Within ωB97M-V/C-PCM//B3LYP-D4, the aq. reaction producing H₂O + Si(GeH₃)₂(SiH₃)(OSiH₂OH) from H₂O₂ + Si(GeH₃)₂(SiH₃)(SiH₂OH) (1 M undissociated species in pure water, implicit solvent only) (remark: checked against only a few measurements) is found to have a free energy of reaction ΔG_r (T = 25 °C) of -502.3 kJ/mol.
the aq. reaction producing H₂O + Si(OH)₃(OSnH₃) from H₂O₂ + Si(OH)₃(SnH₃) (1 M undissociated species in pure water, implicit solvent only) was studied in LC-ωPBE-D3(BJ)/SMD//B3LYP-D4 (remark: checked against only a few measurements), where its free energy of reaction ΔG_r (T = 25 °C) equals -464.8 kJ/mol.
the aqueous reaction H2O + H6O9Si3 (SMILES O[Si]1(O)O[Si](O)(O)O[Si](O)(O)O1) → Si(OH)3(OSi(OH)2(OSi(OH)3)) (1 M undissociated species in pure water, implicit solvent only) was studied in ωB97M-V/SMD//B3LYP-D4 (remark: checked against only a few measurements), where its free energy of reaction ΔG_r (T = 25 °C) equals 20.5 kJ/mol and its electronic reaction energy equals -15.9 kJ/mol.
the aq. reaction producing CH₃COOH + GeF₃(OH) from CH₃C(O)OOH + GeHF₃ (1 M undissociated species in pure water, implicit solvent only) was studied in DLPNO-CCSD(T)/CBS//B3LYP-D4 plus ωB97M-V/SMD solvation (remark: checked against only a few measurements), where its free energy of reaction ΔG_r (T = 25 °C) equals -362.5 kJ/mol.
the aqueous reaction CH3C(O)OOH + H16Si10 (SMILES [SiH2]1[SiH]2[SiH2][SiH]3[SiH2][SiH]1[SiH2][SiH]([SiH2]2)[SiH2]3) → CH3COOH + H16OSi10 (SMILES O1[SiH2][SiH]2[SiH2][SiH]3[SiH2][SiH]1[SiH2][SiH]([SiH2]2)[SiH2]3) (1 M undissociated species in pure water, implicit solvent only) was studied in LC-ωPBE-D3(BJ)/SMD//B3LYP-D4 (remark: checked against only a few measurements), where its free energy of reaction ΔG_r (T = 25 °C) equals -456.5 kJ/mol.
the reaction of Ge(OH)₃(OGeF(OH)₂) with H₂O in water to yield GeF(OH)₃ and Ge(OH)₄ (1 M undissociated species in pure water, implicit solvent only) was studied in LC-ωPBE-D3(BJ)/SMD//B3LYP-D4 (remark: checked against only a few measurements), where its free energy of reaction ΔG_r (T = 25 °C) equals -7.7 kJ/mol.
the aq. reaction producing SiF(OH)(SiH₃)(OSiH₃) + SiH₄ from HF + Si(OH)(SiH₃)₂(OSiH₃) (1 M undissociated species in pure water, implicit solvent only) was studied in r2SCAN-D4/SMD//B3LYP-D4 (remark: checked against only a few measurements; the continuum hydrates HF too weakly), where its free energy of reaction ΔG_r (T = 25 °C) equals -159.2 kJ/mol.
the aqueous reaction H3PO4 + GeH3(OH) → H2O + P(O)(OH)2(OGeH3) (undissociated molecules at 1 mol/L in pure water, no explicit solvent) was studied in PBE0-D3(BJ)/SMD//B3LYP-D4 (remark: checked against only a few measurements), where its free energy of reaction ΔG_r (T = 25 °C) equals -11.2 kJ/mol.
Within PBE0-D3(BJ)/SMD//B3LYP-D4, the aqueous reaction H3PO4 + Si(OH)3(OSi(OH)2(NHSiH3)) → SiH3(NH2) + Si(OH)2(OSi(OH)3)(OP(O)(OH)2) (1 M undissociated species in pure water, implicit solvent only) (remark: checked against only a few measurements) is found to have a free energy of reaction ΔG_r (T = 25 °C) of -38.9 kJ/mol.
the aqueous reaction HBr + In(OH)2(PH2)(H2O) → PH3 + InBr(OH)2(H2O) (undissociated molecules at 1 mol/L in pure water, no explicit solvent) was studied in DLPNO-CCSD(T)/CBS//B3LYP-D4 plus ωB97M-V/SMD solvation (remark: checked against only a few measurements), where its free energy of reaction ΔG_r (T = 25 °C) equals -80.4 kJ/mol.
the aq. reaction producing SiH₃(NH₂) + SiF(OOH)(NHSiH₃)₂ from SiF(NHSiH₃)₃ + H₂O₂ (1 M undissociated species in pure water, implicit solvent only) was studied in r2SCAN-D4/SMD//B3LYP-D4 (remark: checked against only a few measurements), where its free energy of reaction ΔG_r (T = 25 °C) equals -15.8 kJ/mol.
the aqueous reaction H2O + [GeF6]²⁻ → HF + [GeF5(OH)]²⁻ (1 M undissociated species in pure water, implicit solvent only) was studied in r2SCAN-D4/SMD//B3LYP-D4 (remark: checked against only a few measurements; the continuum hydrates HF too weakly; continuum solvation is poor at so high a charge), where its free energy of reaction ΔG_r (T = 25 °C) equals 56.9 kJ/mol.